| Crystal | Space group | Case | Theory | Remark | Result |
|---|---|---|---|---|---|
| Ge2BiGaTe5 | P3m1, trigonal | - | LDA | - | density of states N(E) averaged over approximately E_F ± 0.4 eV 0.350 states/eV per atom |
| C15b MgCu4Sn | - | point defect In_Mg, 1/4 substitution | r2SCAN | - | density of states N(E) averaged over approximately E_F ± 0.4 eV 0.161 states/eV per atom |
| cubic Laves phase Mg2La | - | point defect Cd_Mg, 1/16 substitution | SCAN | - | density of states N(E) averaged over approximately E_F ± 0.4 eV 0.878 states/eV per atom |
| Zr3Ag3In2 | Pmm2 | Zn substituting for In (site 2 of 2), 1 in 8 | PBEsol | - | density of states N(E) averaged over approximately E_F ± 0.4 eV 0.818 states/eV per atom |
| MoVSTe3 | P3m1, trigonal | point defect Mo_V^{0}, 24-atom host supercell | PBE+D3(BJ) | - | density of states N(E) averaged over approximately E_F ± 0.4 eV 0.415 states/eV per atom; spin polarization around the Fermi energy -16.58 %; net magnetic moment of the simulation cell (spin only) 1.344 μB; maximum spin magnetic moment on a single atom 0.419 μB |
| Ba2Ti6O13 | C2/m | - | PBE | doubtful | density of states N(E) averaged over approximately E_F ± 0.4 eV 0.282 states/eV per atom |
| InSbTe3 | P-1, triclinic | - | r2SCAN | doubtful | density of states N(E) averaged over approximately E_F ± 0.4 eV 0.243 states/eV per atom |
| FePtNi6 | Fm-3m, cubic | point defect v_Pt^{0}, 32-atom host supercell | r2SCAN | - | density of states N(E) averaged over approximately E_F ± 0.4 eV 0.848 states/eV per atom; spin polarization around the Fermi energy -63.69 %; net magnetic moment of the simulation cell (spin only) 31.7 μB; maximum spin magnetic moment on a single atom 3.288 μB |